rhombohedral Ca3NiVO6 in No. 167; MACE-MPA-0 (machine-learned potential) (remark: without LO-TO splitting); highest Γ-point phonon frequency 660 1/cm
orthorhombic Pd4NiCoSn2 in No. 47; GGA-PBEsol (remark: without LO-TO splitting); highest Γ-point phonon frequency 230 1/cm
trigonal SnMg7S6Se2 in No. 156; PET-MAD-S 1.6 (machine-learned potential) (remark: without LO-TO splitting); highest Γ-point phonon frequency 385 1/cm
monoclinic Sr2MoO5 in No. 5; CHGNet 0.3.0 (machine-learned potential) (remark: without LO-TO splitting); highest Γ-point phonon frequency 729 1/cm
Na2HI in P4/mmm; PBEsol+D3 (remark: without LO-TO splitting); highest Γ-point phonon frequency 341 1/cm
orthorhombic KNaTa2O6 in No. 38, biaxially strained by +4.5% in the (001) plane, cell otherwise fixed; GGA-PBEsol (remark: without LO-TO splitting); highest Γ-point phonon frequency 688 1/cm
orthorhombic MgTiAu4 in No. 65; HSE12 (remark: without LO-TO splitting); highest Γ-point phonon frequency 266 1/cm
cubic MgHfNi4 in No. 216; GGA-PBEsol (remark: without LO-TO splitting); highest Γ-point phonon frequency 367 1/cm
tetragonal Ca2Ir4GaSi3 in No. 115; SevenNet-l3i5 (machine-learned potential) (remark: without LO-TO splitting); highest Γ-point phonon frequency 415 1/cm
orthorhombic Sc2Ni3 in No. 64; GGA-PBEsol (remark: without LO-TO splitting); highest Γ-point phonon frequency 344 1/cm
triclinic C44H34N2S6 in No. 2; rVV10 (remark: without LO-TO splitting); highest Γ-point phonon frequency 3168 1/cm
Hg3Mg4S3Te4 in R3m; PET-OMat-S (machine-learned potential) (remark: without LO-TO splitting); highest Γ-point phonon frequency 348 1/cm
tetragonal Sr4Sc2C in No. 141; SevenNet-l3i5 (machine-learned potential) (remark: without LO-TO splitting); highest Γ-point phonon frequency 378 1/cm
orthorhombic RbCuCaS2 in No. 67; GGA-PBEsol (remark: without LO-TO splitting); highest Γ-point phonon frequency 413 1/cm
trigonal Ni3Au6Sn2Bi in No. 156; SevenNet-l3i5 (machine-learned potential) (remark: without LO-TO splitting); highest Γ-point phonon frequency 198 1/cm
trigonal Na2MnF6 in No. 162; GGA-PBEsol (remark: without LO-TO splitting); highest Γ-point phonon frequency 592 1/cm
rhombohedral W2RuAl3 in No. 166; SevenNet-0 (machine-learned potential) (remark: without LO-TO splitting); highest Γ-point phonon frequency 517 1/cm
monoclinic Cu4ZnAl in No. 12; PET-OMAD-S (machine-learned potential) (remark: without LO-TO splitting); highest Γ-point phonon frequency 312 1/cm
TiSnZrS3Se3 in R3; SevenNet-l3i5+D3(BJ) (machine-learned potential) (remark: without LO-TO splitting); highest Γ-point phonon frequency 315 1/cm
hexagonal SrSi4O9 in No. 188; GGA-PBEsol (remark: without LO-TO splitting); highest Γ-point phonon frequency 1146 1/cm
rhombohedral Nb2CoNiSi2 in No. 166; GGA-PBEsol (remark: without LO-TO splitting); highest Γ-point phonon frequency 347 1/cm
trigonal Rb2PuCl6 in No. 164; PET-OMat-S (machine-learned potential) (remark: without LO-TO splitting); highest Γ-point phonon frequency 285 1/cm
TaVAu4Ni2 in C222; PET-OMat-S (machine-learned potential) (remark: without LO-TO splitting); highest Γ-point phonon frequency 202 1/cm
hexagonal Bi2CN2O2 in No. 194; MACE-MPA-0 (machine-learned potential) (remark: without LO-TO splitting); highest Γ-point phonon frequency 2045 1/cm